Simulation summary

When the reaction 1/2 Co2(CO)8(g) + 2 SiH4(g) → CoSi2(s) + 4 CO(g) + 4 H2(g) is calculated with ωB97M(2) with measured sublimation enthalpies and rev-vdW-DF2's formation energy of the solid (remark: the same calculation in ωB97M-V missed its lab check), the change in enthalpy on reaction, ΔH, at 298 K is 2.45 eV. When InMe3 adsorbed on bare bixbyite Y2O3(111) (undissociated, 0.52 molecules/nm²) is calculated with r²SCAN+rVV10, the shortest bond length between an C atom of the adsorbate and an Y atom of the surface is 2.80 Å, the shortest bond length between an In atom of the adsorbate and an O atom of the surface is 2.17 Å, the largest In-C bond length change, adsorbed minus free molecule is 0.082 Å and the largest C-H bond length change, adsorbed minus free molecule is 0.012 Å. When an O atom (neighbours Zn at 1.93 Å (which has 4 O), In at 2.09 Å (6 O), In at 2.13 Å (5 O); 2.47 Å from the defect) at interstitial H (charge -1; as H on metal; nearest metals In at 1.8 Å, In at 2.3 Å, Zn at 2.4 Å, Zn at 3.0 Å and Zn at 3.1 Å) in a-In–Ga–Zn–O with cation ratio In:Ga:Zn = 2:1:1 is calculated with r²SCAN (remark: not checked against measurements; a learned potential made the glass; usually not the lowest form at this charge; without the cell's charged background, about 0.2 eV higher per unit of positive charge; with the core hole its sign may differ), the O 1s XPS binding energy shift (initial-state approximation) referenced to the mean of all O sites in the defect-free film is -0.53 eV and the defect-induced initial-state shift in the O 1s binding energy of the same atom is -1.04 eV. We ran ωB97M-V//ωB97X-D3(BJ) on the gas-phase dissociation TeMeBr → TeBr + CH3 (remark: not checked against measurements) and found that its bond dissociation energy at 0 K is 2.18 eV. We ran transition-state theory with Eckart tunneling on CCSD(T)//ωB97X-D3(BJ) on the protonolysis reaction SiH2Cl2(g) + HN(CH3)2(g) → SiH2ClN(CH3)2(g) + HCl(g) (remark: the same calculation in ωB97M-V missed its lab check on rates) and found that its log10(k∞/cm³ molecule⁻¹ s⁻¹) at 100 °C is -15.5, its log10(k∞/cm³ molecule⁻¹ s⁻¹) at 200 °C is -15.3, its log10(k∞/cm³ molecule⁻¹ s⁻¹) at 300 °C is -15.1 and its log10(k∞/cm³ molecule⁻¹ s⁻¹) at 400 °C is -15.0. When butanal adsorbed on hydroxylated monoclinic ZrO2(-111), with 4.5 bridging OH per nm² (1.33 nm² cell) is calculated with optB88-vdW//r²SCAN+rVV10 (remark: not checked against measurements; includes a rearrangement of the surface), the adsorption energy for molecular (undissociated) adsorption, negative if favorable is -1.23 eV. When C on N's site next to a vacancy of Al in wurtzite AlN (space group P63mc) (charge -1, spin 1/2, about Cs symmetry, nucleus: N with 3 Al at 1.80 to 1.83 Å, 3.44 Å from the atom with the most spin, mean of 2 alike) is calculated with HSE06 (remark: this charge is never the stable one), the integrated p spin density inside the atomic PAW sphere is 0.044 electrons. We ran r²SCAN on the NaCl(2 1 1) surface (space group Fm-3m, cubic) (16.0 Å slab model cleaved across an interlayer gap of 1.14 Å, relaxed with (1×1) periodicity, each face ending in Na and Cl atoms) (remark: may be a surface state) and found that its ionization energy from the highest occupied level is 7.00 eV. We ran transition-state theory on HSE06-D3(BJ)//r²SCAN+rVV10 on the reaction N-H* + SiMe2(tBu)(NMe2) → N-SiMe2(tBu)* + HNMe2 (SiMe2(tBu)(NMe2) = (tert-butyl)(dimethylamino)dimethylsilane) on amorphous Si3N4 with 4.3×10¹⁴ cm⁻² NH2 and 4.3×10¹⁴ cm⁻² NH (1.16 nm² slab cell, gas phase at 10 Pa) (remark: r2SCAN+rVV10 missed its lab check on sticking probabilities; its edge-sharing tetrahedra may be unusually reactive; one patch of a glass that a learned potential made; the slab has a lower form) and found that its Arrhenius activation energy Ea with the adsorbed state as initial state, T = 250 °C is 1.57 eV, its log10 of the rate constant from the adsorbed state in s⁻¹ at 250 °C is -4.0, its log10 of the reverse rate constant in s⁻¹ at 250 °C is -6.9 and its log10 of the reaction probability at 250 °C is -16.1. When the gas-phase reaction BiMe2F → BiMe2 + F is calculated with a collision-limit estimate on ωB97M(2)//PBE0-D3(BJ) (remark: not checked against measurements), the log10 of the upper-bound first-order rate constant (s⁻¹) in the high-pressure limit at 200 °C is -29.7, the log10 of the upper-bound first-order rate constant (s⁻¹) in the high-pressure limit at 300 °C is -21.6 and the log10 of the upper-bound first-order rate constant (s⁻¹) in the high-pressure limit at 400 °C is -15.9. We ran r²SCAN+rVV10 on a surface Mo atom (bonded to O and 10 Mo, and to N of the adsorbate; 1.1 Å below the adsorbate-free surface's top heavy atom) beside intact adsorbed pyridine on Mo(110), with half a layer of O in threefold hollows (2×1) (coverage 0.89 per nm²) and found that its molybdenum–oxygen bond length is 2.04 Å, its min. Mo-Mo bond distance is 2.58 Å, its largest bond length d(Mo–Mo) is 3.18 Å and its Mo–N(ads) bond length is 2.57 Å. When the gas-phase reaction Li(OEt) → LiH + MeCHO is calculated with transition-state theory on ωB97M(2)//PBE0-D3(BJ) (remark: not checked against measurements; the saddle lies below the separated products), the decadic logarithm of k∞ in s⁻¹ at a temperature of 200 °C is -5.0, the decadic logarithm of k∞ in s⁻¹ at a temperature of 300 °C is -1.0 and the decadic logarithm of k∞ in s⁻¹ at a temperature of 400 °C is 1.7.